Computed values

When CsMg3ZnPAs2 in Pmm2 (-1.5% biaxial strain in the (010) plane) is calculated with GAM, the calculated smallest direct gap is 1.082 eV.
When Rb2LiPF6 in #225 is calculated with WC, the calculated smallest direct gap is 4.251 eV.
When CClN in #59 (constrained to the CBrN lattice) is calculated with r2SCANh, the calculated smallest direct gap is 7.244 eV.
When Pb5CdSe3Te3 in P3m1 (-4.5% biaxial strain in the (11-20) plane) is calculated with DFT (r2SCAN), the calculated smallest direct gap is 0.616 eV.
We ran DFT (PBEsol) on SrCaZnP2 in #36 (biaxial ε∥ = -3%, (001) plane) and found that its calculated smallest direct gap is 0.974 eV.
When AsVO4 in #88 is calculated with SCAN, the calculated smallest direct gap is 1.604 eV.
When CsRb2AsO4 in #121 is calculated with HSEsol, the calculated smallest direct gap is 5.033 eV.
When CaBi2O4 in #227 is calculated with sX-LDA, the calculated smallest direct gap is 2.501 eV.
We ran GW (G₀W₀@r2SCAN) on La3NbO7 in #63 and found that its calculated smallest direct gap is 4.689 eV.
When ScGe2BiTe5 in #156 is calculated with MN12-SX, the calculated smallest direct gap is 1.193 eV.
We ran evGW0@r2SCAN on MgZn3STe3 in Amm2 and found that its calculated smallest direct gap is 1.808 eV.
When molybdenum(VI) sulfide in #60 is calculated with DFT (r2SCAN), the calculated smallest direct gap is 1.260 eV.